First-principles data

bare Ge(100), with buckled dimers (p(2×2)), surface Ge atom (bonded to 3 Ge, and to Cl of the adsorbate; 0.5 Å below the adsorbate-free surface's top heavy atom) beside the adsorbed product of the step MoO2Cl2 → MoO2Cl* + Cl*, coverage 0.78 per nm² by r2SCAN ΔSCF on r2SCAN+rVV10 geometries (remark: its lab check passed, but had no case like this; a 3p hole stands in for the 3d one; the product may have lower forms) -> Ge 3d5/2 XPS peak position on a binding-energy scale zeroed at the adsorbate-free surface's vacuum level and calibrated with one measured line 34.27 eV, ΔBE(Ge 3d5/2) vs. the substrate peak 0.47 eV, Ge 3d5/2 initial-state shift vs. the substrate line 0.32 eV, relaxation contribution to the Ge 3d5/2 chemical shift with respect to the substrate peak 0.15 eV
H:Si$_{0.5}$Ge$_{0.5}$(100)-(2×1) with both atoms of every dimer singly H-terminated, surface Ge atom (bonded to H and 2 Ge, and to Zn of the adsorbate; 0.2 Å above the adsorbate-free surface's top heavy atom) beside reacted ZnEt2 (split into C2H5Zn (on Ge) and C2H5 (on Si)), coverage 0.82 per nm² by PBEsol ΔSCF on r2SCAN+rVV10 geometries (remark: its lab check passed, but had no case like this; one random arrangement of the alloy; a 3p hole stands in for the 3d one; other products may be lower) -> Ge 3d5/2 XPS peak position on a binding-energy scale zeroed at the adsorbate-free surface's vacuum level and calibrated with one measured line 33.66 eV, ΔBE(Ge 3d5/2) vs. the substrate peak -0.02 eV